First-principles data

With DFT (r2SCAN), we obtain for CuIrTi₂ (Cmcm) an electron occupation of the 3d subshell per titanium atom of 2.9, an occupied Ti 3d band center relative to the Fermi level of -2.40 eV, an electron occupation of the 5d subshell per iridium atom of 7.9, an occupied Ir 5d band center relative to the Fermi level of -3.80 eV, an electron occupation of the 3d subshell per copper atom of 9.7 and an occupied Cu 3d band center relative to the Fermi level of -3.43 eV. Calculations on Au₅PdSc₆ (Cmmm) with DFT (r2SCAN) yield an electron occupation of the 3d subshell per scandium atom of 1.8, an occupied Sc 3d band center relative to the Fermi level of -2.44 eV, an electron occupation of the 4d subshell per palladium atom of 9.3, an occupied Pd 4d band center relative to the Fermi level of -3.37 eV, an electron occupation of the 5d subshell per gold atom of 9.6 and an occupied Au 5d band center relative to the Fermi level of -5.27 eV. With r2SCAN+rVV10, we obtain for Bi₂Ba₄O (P2₁/m) an electron occupation of the 2p subshell per oxygen atom of 5.2 and a band center ε_2p − E_VBM of occupied O states of -3.16 eV. Calculations on In₁₁Ir₆La₅ (Cmmm) with DFT (r2SCAN) yield an electron occupation of the 5d subshell per lanthanum atom of 2.1, an occupied La 5d band center relative to the Fermi level of -2.55 eV, an electron occupation of the 4f subshell per lanthanum atom of 0.2, an occupied La 4f band center relative to the Fermi level of -1.63 eV, an electron occupation of the 5d subshell per iridium atom of 8.1 and an occupied Ir 5d band center relative to the Fermi level of -2.46 eV. Calculations on Rb₂Cd₂S₃O₁₂ (P2₁3) with DFT (r2SCAN) yield an electron occupation of the 2p subshell per oxygen atom of 5.0 and a band center ε_2p − E_VBM of occupied O states of -2.63 eV. Calculations on NaLiCaCl4 (Imma) with r2SCAN+rVV10 yield an electron occupation of the 3p subshell per chlorine atom of 5.8 and a band center ε_3p − E_VBM of occupied Cl states of -1.14 eV. Calculations on Cr₄BiSe₈ (R-3m) with DFT (r2SCAN) yield an electron occupation of the 6s subshell per bismuth atom of 1.9, an occupied Bi 6s band center relative to the Fermi level of -11.07 eV, an electron occupation of the 6p subshell per bismuth atom of 2.1, an electron occupation of the 3d subshell per chromium atom of 4.7, an occupied Cr 3d band center relative to the Fermi level of -2.07 eV and an electron occupation of the 4p subshell per selenium atom of 4.6. Calculations on Al₈CoLa₂ (P4/mmm) with DFT (r2SCAN) yield an electron occupation of the 3p subshell per aluminum atom of 2.0 and an occupied Al 3p band center relative to the Fermi level of -2.99 eV.